Computed values

## Sc–Tc pair (neutral atoms, isolated), lowest-energy state found, with respect to the isolated atoms
scalar-relativistic PBE0 results
remark: not checked against measurements
pair interaction energy at an interatomic distance of 0.25 Å: 9414.8 eV
pair interaction energy at an interatomic distance of 0.3 Å: 6267.2 eV
pair interaction energy at an interatomic distance of 0.35 Å: 4242.5 eV
pair interaction energy at an interatomic distance of 0.4 Å: 2942.8 eV
pair interaction energy at an interatomic distance of 0.45 Å: 2113.5 eV
pair interaction energy at an interatomic distance of 0.5 Å: 1555.3 eV

## an isolated pair of neutral Cu and Rb atoms, lowest electronic state found, classical scattering by the repulsive part of the potential, by centre-of-mass energy
scalar-relativistic LDA results
remark: not checked against measurements
momentum-transfer cross section at 100 eV: 3.79 Å²
momentum-transfer cross section at 300 eV: 2.38 Å²
momentum-transfer cross section at 1000 eV: 1.36 Å²
momentum-transfer cross section at 3000 eV: 0.704 Å²